DFT results

HfCoH₂ (space group Cmcm) by DFT (r2SCAN) -> site magnetic moment (max.) 1.19 μB, μ_0M 0.00 T, magnitude of the spin polarization at the Fermi level 0.00 %, E(lowest non-FM order) − E(FM) -8 meV per magnetic atom
Li₁₇MnN₆ (space group Pmmm) by DFT (r2SCAN) -> site magnetic moment (max.) 3.17 μB, μ_0M 0.00 T, E(lowest non-FM order) − E(FM) -201 meV per magnetic atom
LiGdHg₂₂Cd₈S₃₂ (space group P4̄2m) by r²SCAN+rVV10 (remark: the magnetic order is undecided) -> site magnetic moment (max.) 6.97 μB, μ_0M 0.05 T, E(lowest non-FM order) − E(FM) 0.0 meV per magnetic atom
Ca₃Fe₂Si₃O₁₂ garnet by r²SCAN+U+rVV10 -> site magnetic moment (max.) 4.06 μB, μ_0M 0.00 T, E(lowest non-FM order) − E(FM) -7 meV per magnetic atom
ScZr2Co4Ge2Si2 (space group Immm) by DFT (r2SCAN) -> site magnetic moment (max.) 0.96 μB, μ_0M 0.00 T, magnitude of the spin polarization at the Fermi level 0.00 %, E(lowest non-FM order) − E(FM) -7 meV per magnetic atom
KLaFe₂Co₂As₄ (space group P4̄m2) by DFT (r2SCAN) -> site magnetic moment (max.) 2.79 μB, μ_0M 0.00 T, magnitude of the spin polarization at the Fermi level 0.00 %
Cu6Se3S (space group Cmm2) by DFT (r2SCAN) (remark: the magnetic order is undecided) -> site magnetic moment (max.) 0.12 μB, μ_0M 0.07 T, magnitude of the spin polarization at the Fermi level 24 %, E(lowest non-FM order) − E(FM) 2 meV per magnetic atom
Cu3HfO4 (space group C2/m) by DFT (r2SCAN) -> site magnetic moment (max.) 0.60 μB, μ_0M 0.00 T, E(lowest non-FM order) − E(FM) -11 meV per magnetic atom